Calculated properties

We ran r²SCAN+rVV10 on Cs$_2$KCu$_2$Br$_6$ (C2/m, no. 12) and found that its magnetisation is 0.030 T and its spin polarisation at Fermi level is -100 %.
When Tl$_5$Sb$_2$Br$_{12}$ (C2/m, no. 12) is calculated with r²SCAN+rVV10, the field gradient Vzz (Sb) is -11.0 ×10²¹ V/m², the field gradient's asymmetry (Sb) is 0.21, the quadrupole coupling size (Sb) is 145 MHz and the highest NQR line (Sb) is 43.1 MHz.